Computed values

LiPN2 (I-42d), (001) surface, ending in half a plane of N over LiP by r2SCAN => energy of occupied surface states above the valence band maximum 0.49 eV, depth of empty surface states below the conduction band minimum 0.15 eV, average surface stress (f$_{xx}$ + f$_{yy}$)/2 (positive in tension) 0.7 N/m
CuAlTeO$_{6}$ (P4$_{2}$nm), (1 0 0) face, top layer 3 O, then CuAlTe, pattern: 2 of 2 that end so by r2SCAN => energy of occupied surface states above the valence band maximum 0.26 eV, depth of empty surface states below the conduction band minimum 0.17 eV, average surface stress (f$_{xx}$ + f$_{yy}$)/2 (positive in tension) 2.5 N/m
Sc$_{2}$(CN$_{2}$)$_{3}$ (R$\bar{3}$c), (11$\bar{2}$0) face, top layer CN$_{4}$, then 2 C by r2SCAN => energy of occupied surface states above the valence band maximum 1.01 eV, average surface stress (f$_{xx}$ + f$_{yy}$)/2 (positive in tension) 0.4 N/m
LuRu$_{3}$O$_{9}$ (P2$_{1}$/m), (1 0 0) face, top layer 2 O (out of 3 O), then 2 Ru, O, O (out of 3 O) and 2 O by r2SCAN => energy of occupied surface states above the valence band maximum 0.26 eV, average surface stress (f$_{xx}$ + f$_{yy}$)/2 (positive in tension) -0.5 N/m